When an In atom (neighbours O at 2.17, 2.18, 2.18, 2.23, 2.25 and 2.27 Å; nearest metal In at 3.08 Å; 4.69 Å from the defect) at an O vacancy (charge +1; the missing O was bonded to 3 In; nearest metals In at 2.0 Å, In at 2.2 Å, In at 2.3 Å, In at 3.1 Å and In at 3.6 Å) in amorphous indium gallium zinc oxide with an atomic ratio of In:Ga:Zn = 10:1:1 is calculated with LAK on r2SCAN geometries (remark: a learned potential made the glass; it may ionize in a larger cell; this form is never the stable one in HSE06), the s-projected atomic spin population (PAW sphere) is 0.004 electrons, the atomic p spin population (PAW sphere) is 0.001 electrons and the d-projected spin population within the atomic PAW sphere is 0.000 electrons. We ran r2SCAN+rVV10 with PBEsol's Born charges and ε∞ on rutile TiO2 with 2 Al_Ti and 1 V_O per 8-f.u. cell (lowest arrangement found, (101) film clamped to the lattice of SnO2, space group P1, the ideal rutile cell's axes, single domain at 0 K and fixed strain) (remark: this method missed its lab check; the cell is polar, so this may be a frozen ferroelectric's response; undoped rutile TiO2 comes out much too soft) and found that its effective dielectric constant perpendicular to the film plane over a ±1 MV/cm field range is 76.1, its out-of-plane induced polarization at 1 MV/cm (stiffer sense) is 5.64 μC/cm² and its stored energy density at an out-of-plane field of 1 MV/cm in the stiffer direction is 2.69 J/cm³. We ran HSE06 on r2SCAN geometries on a Ga atom (bonded to 4 O; 3.41 Å from the defect) at interstitial H (charge -1; as H on metal; nearest metals In at 1.9 Å, Ga at 2.0 Å, Zn at 2.6 Å, Ga at 3.1 Å and Zn at 3.4 Å) in amorphous InGaZnO4 (remark: such values missed their lab check; a learned potential made the glass; usually not the lowest form at this charge; the sign means little, as η is near 1) and found that its gallium-71 quadrupolar coupling C_Q is -16.3 MHz. We ran rev-vdW-DF2 on F in place of one Ni atom 3.8 Å below the Si-terminated NiSi2(111) surface (F relaxes off the site) and found that its vertical offset of F above the highest atoms of the clean substrate is -2.73 Å, its F displacement from the ideal lattice site is 1.24 Å, its closest fluorine–silicon contact distance is 1.79 Å, its Bader charge of the fluorine atom is -0.97 e and its largest shift in a host atom's position is 0.52 Å. When a Ni vacancy defect in cubic nickel monoaluminide (NiAl) (Pm-3m) is calculated with RPBE + dilute-defect thermodynamics with r2SCAN vibrations (remark: the same calculation in r2SCAN missed its lab check on diffusion in compounds), the lg c_d at thermal equilibrium, 400 °C, stoichiometric material, c_d per lattice site is -4.9, the base-10 logarithm of the equilibrium number of defects per lattice site at 400 °C in off-stoichiometric material with 0.2 at.% excess aluminum is -2.4 and the base-10 logarithm of the equilibrium number of defects per lattice site at 400 °C in off-stoichiometric material with 0.2 at.% excess nickel is -6.2. When an unsupported (100) slab of rutile TiO2 (space group P42/mnm) containing 6 cation layers (2×2 cell, with 3 HF taken up on each face per 54 Å² cell) is calculated with one-shot HSE06 on r2SCAN+rVV10 orbitals and geometries (remark: this method missed its lab check; sensitive to the arrangement of H; the k-mesh can miss a band edge), the mean bulk-based ionization potential (IP) of the top and bottom surfaces is 8.32 eV. When Si-site Cr in beta-silicon nitride (charge -2, spin 2, about Cs symmetry, nucleus: Si with 4 N at 1.66 to 1.75 Å, 3.11 Å from the atom with the most spin, mean of 2 alike) is calculated with HSE06 hybrid DFT (remark: the isotropic part lacks core polarization), the ²⁹Si principal hyperfine coupling constant (smallest in magnitude) is -7.55 MHz, the intermediate-magnitude principal value of the ²⁹Si hyperfine tensor is -7.93 MHz and the largest-magnitude principal value of the ²⁹Si hyperfine tensor is -9.62 MHz. When the reaction Ru(EtCp)2 → C14H17Ru* + H* (by C-H scission, on the surface's metal atoms; Ru(EtCp)2 = bis(ethylcyclopentadienyl)ruthenium) at a full inhibitor layer of butanal (bound by butanal → C4H7O* + ½ H2; 5.6 per nm²) on clean TiN(100) surface (1.78 nm² cell, gas at 10 Pa) is calculated with transition-state theory on optB88-vdW//r2SCAN+rVV10 (remark: not checked against measurements; a higher saddle may lie on the way; an unconfirmed saddle; assumes that the H is carried off; with estimated vibrations), the common logarithm of the net per-site reaction rate in s⁻¹ at 150 °C, competition from other reactions ignored is -26.9, the common logarithm of the net per-site reaction rate in s⁻¹ at 250 °C, competition from other reactions ignored is -21.9 and the common logarithm of the net per-site reaction rate in s⁻¹ at 350 °C, competition from other reactions ignored is -18.5. When Ga-site Mg in β-gallium oxide (on the Ga site with 6 O neighbours at a mean 2.00 Å, net spin 1 μB at charge 0 and 0 μB at charge -1) is calculated with DD-r2SCAN (remark: this level is far from its measurements; such values missed their lab check), the photoluminescence linewidth at 0 K for recombination of a conduction-band electron with the defect in charge state 0 is 0.60 eV. When the removal of one surface atom as SiCl4(g) on 4H-SiC(0001) slab with each top Si singly terminated by OH, after one-for-one replacement of OH with Cl to a coverage of 6.1 Cl/nm² (0.98 nm² cell) is calculated with r2SCAN+rVV10 (remark: not checked against measurements; an upper bound; on the hexagonally stacked one of this polytype's two terraces; the starting surface has a lower form), the ΔE_removal at the most favorable site found, with any ligands drawn from the surface is 8.31 eV. When the reaction O(surface) + 2 HCl(g) → 2 Cl(surface) + H2O(g) on initially bare, fully dehydroxylated (siloxane-bridged) α-quartz SiO2(0001) after loss of 3.5 O/nm² and uptake of 2 Cl per O lost (1.44 nm² cell) is calculated with HSE06//r2SCAN+rVV10 (remark: not checked against measurements; a rebuilt layer, which a real surface needn't reach), the coverage-averaged reaction energy, 0 → this coverage is 0.22 eV and the ΔE_r averaged over the coverage interval starting at 2.8 nm⁻² and ending at this coverage is -0.45 eV. We ran r2SCAN on HSE06 geometries on Hf-site W in monoclinic hafnium oxide (charge +1, spin 1/2, about C1 symmetry, nucleus: W with 7 O at 1.91 to 2.21 Å, part of the defect and with the most spin) and found that its spin-up minus spin-down electron count in the atom's Voronoi cell is 0.746 electrons. When a free-standing (100) film of 6 cation layers cut from antipolar orthorhombic (Pbca) ZrO2 (indexed on a 10.1 × 5.3 × 5.1 Å cell, at -3% biaxial strain, bare) is calculated with one-shot HSE06 on r2SCAN+rVV10 orbitals and geometries (remark: this method missed its lab check; the k-mesh can miss a band edge), the mean bulk-based ionization potential (IP) of the top and bottom surfaces is 8.75 eV. We ran transition-state theory on r2SCAN+rVV10 on the reaction MoF6 → MoF5* + F* at a full inhibitor layer of butylphosphonic acid (bound by BuPO3H2 + OH* → PC4H10O3* + H2O; 5.4 per nm²) on amorphous Al2O3 with 7.2 OH per nm² (1.11 nm² cell, gas at 10 Pa) (remark: not checked against measurements; from a constrained structure, not a true saddle; one patch of a glass that a learned potential made; the reference layer relaxed to a lower form; the slab has a lower form; with estimated vibrations) and found that its log10 A (s⁻¹), reaction from the adsorbed state, 400 °C is 10.3 and its log10(k/s⁻¹) from the adsorbed state at 400 °C is -30.2. We ran r2SCAN+rVV10//rev-vdW-DF2 on BHI2 on Mo(110) (remark: the same calculation in rev-vdW-DF2 missed its lab check; some starts fell apart, so it may be short-lived) and found that its adsorbate binding energy (negative = attractive) is -1.55 eV and its energy of formation from HI(g), BH3(g) and H2(g) is -2.80 eV. We ran harmonic transition-state theory on rev-vdW-DF2 on the decomposition of surface-bound CH3CH2CH2CH2 to surface-bound CH3CH2CH2CH and hydrogen adatom on Ru(10-15) (remark: this method missed its lab check on barriers) and found that its log10 of the forward rate constant in s⁻¹ at 200 °C is 8.9, its log10 of the forward rate constant in s⁻¹ at 300 °C is 9.7, its log10 of the forward rate constant in s⁻¹ at 400 °C is 10.2 and its base-10 logarithm of the per-site reverse rate constant in s⁻¹ at 300 °C and unit coverages is 7.2.